DFT results

Within DFT-r2SCAN, C on Si's site next to a vacancy of Si in 4H-SiC [P63mc] (in its lowest form at each charge) (remark: the spin is unsure; not checked against measurements) is found to have a minimum eigenvalue of the elastic dipole tensor P(q = -2), electron chemical potential at the VBM (positive for a defect that expands the host) of -14.0 eV, an intermediate principal value of the force dipole tensor (elastic dipole, positive for dilation of the crystal) in the -2 charge state, E$_F$ at the valence band top of -13.4 eV and a P$_{max}$(q = -2, E$_F$ = E$_{VBM}$), largest eigenvalue of the elastic dipole tensor (positive = expansion) of 1.6 eV.